Computed values

formula  system  method  remark  Gibbs free energy of the product complex relative to the separated reactants at 25 °C [kJ/mol]
wet-etch step in which H₃PO₄ in water breaks the Ga-Sb bond of the GaSb cluster model GaCl₂(H₂O)-SbH₂  3 extra explicit H2O, [etchant] = 1 M, incoming ligand coordinates to the metal first  r²SCAN-D4/SMD//B3LYP-D4  this method missed its lab check; includes the metal's uptake of water; the metal may hold too few waters  0.4
aqueous reaction of OH⁻ and N(CH₃)₄⁺ with Si(NH₂)(OH)₂-NHSiH₃ (a model cluster for Si3N4) that breaks the Si–N bond  3 extra explicit H2O, [preassociated etchant] = 1 M, associative mechanism  PBE0-D3(BJ)/SMD//B3LYP-D4  this method missed its lab check  -37.9
aqueous Si–Si bond cleavage in Si(SiH₃)₂F-SiH₃ (a cluster model of silicon) by H2O with the assistance of H₃PO₄  with 3 extra explicit water molecules and 1 M etchant, via an associative route  ωB97M-V/SMD//B3LYP-D4  this method missed its lab check  -64.1
aqueous cleavage of the Si-N bond of SiCl(OH)2-NHSiH3 (a cluster model of nitride with leftover Cl) by H2PO4⁻  with 3 extra explicit water molecules and 1 M etchant, via an associative route  LC-ωPBE-D3(BJ)/SMD//B3LYP-D4  this method missed its lab check  -23.0
cleavage of the Si–Si bond in the Si cluster model SiH₂(SiH₃)-SiH₃ by aqueous OH⁻  with 4 extra explicit water molecules and 1 M etchant, via an associative route  DLPNO-CCSD(T)/CBS//B3LYP-D4 plus ωB97M-V/SMD solvation  this method missed its lab check  -69.1
HF-mediated scission of the B–N bond in B(NH₂)(OH)–NHB(NH₂)₂ in water (boron nitride cluster model)  with 3 extra explicit water molecules and 1 M etchant, via an associative route  ωB97M-V/SMD//B3LYP-D4  this method missed its lab check  -54.7
reaction of the F⁻ anion with the silicon nitride model compound Si(NH₂)₃-NH₂ to break the Si–N bond under aqueous conditions  with 2 extra explicit water molecules and 1 M etchant, via an associative route  r²SCAN-D4/SMD//B3LYP-D4  this method missed its lab check  -8.4
Si-P bond hydrolysis of SiF₃-PH₂ (cluster model of P-doped silicon) in water  associative route in pure H₂O, 3 explicit waters in addition to the reactants  r²SCAN-D4/SMD//B3LYP-D4  this method missed its lab check  -62.9
Si(OH)₃-Si(SiH₃)(GeH₃)₂/HF₂⁻ etch reaction (SiGe cluster model, Si-Si bond breaking, aqueous)  with 3 extra explicit water molecules and 1 M etchant, via an associative route  ωB97M-V/SMD//B3LYP-D4  this method missed its lab check  -99.1
aqueous-phase hydrolysis of the Al-As linkage by H₃O⁺ in the AlCl₂(H₂O)-AsH₂ cluster representing AlAs  explicit solvation by 3 extra waters, 1 molar etchant, hydrolytic mechanism  ωB97M-V/SMD//B3LYP-D4  this method missed its lab check; includes the metal's uptake of water; the metal may hold too few waters  -91.5
Si nitride Si-N bond cleavage by HF₂⁻ (SiF₃-NHSiH₃ cluster, aqueous phase)  with 2 extra explicit water molecules and 1 M etchant, via an associative route  ωB97M-V/C-PCM//B3LYP-D4  this method missed its lab check  -70.0
water-induced splitting of the Si–N linkage of SiF₃-N(SiH₃)₂ (a molecular model of silicon nitride) in aqueous media  no extra explicit waters, [etchant] = 1 mol/L, by an associative mechanism  DLPNO-CCSD(T)/CBS//B3LYP-D4 plus ωB97M-V/SMD solvation  this method missed its lab check  -8.6